{"formula": "alpha-aluminum(III) oxide", "sg": "R-3c", "case": "Co replacing Al, charge -2, spin 1, about C3 symmetry, nucleus: Al with 6 O at 1.78 to 2.00 Å, 3.56 Å from the atom with the most spin, mean of 3 alike", "xc": "PBEsol on HSE06 geometries", "quadrupole coupling constant CQ(²⁷Al) [MHz]": -5.66, "spin-up minus spin-down electron count in the atom's Voronoi cell [electrons]": 0.001}